Simulation summary

Calculations on the etch step (*O)3Si(NH2) + H2O(g) → (*O)2Si(NH2)(OH) + *OH (H2O breaking the Si-O back bond) on α-cristobalite SiO2(101) surface with 4.9 NH2 groups per nm² (1.63 nm² cell) with transition-state theory on HSE06-D3(BJ)//r2SCAN+rVV10 with a ωB97M-V cluster correction (remark: r2SCAN+rVV10 missed its lab check on barriers; the surface is metastable, as it has a lower form) yield a log10 of the rate of crossing the barrier in s⁻¹ (from the gas at 1 Torr, per free site, 25 °C) of -19.7, a log10 of the rate of crossing the barrier in s⁻¹ (from the gas at 1 Torr, per free site, 250 °C) of -10.5, a log10 of the rate of crossing the barrier in s⁻¹ (from the gas at 1 Torr, per free site, 600 °C) of -5.5, a log10 of the rate constant of crossing the barrier in s⁻¹ (from the adsorbed state, 25 °C) of -16.9, a log10 of the rate constant of crossing the barrier in s⁻¹ (from the adsorbed state, 250 °C) of -4.7 and a log10 of the rate constant of crossing the barrier in s⁻¹ (from the adsorbed state, 600 °C) of 1.7.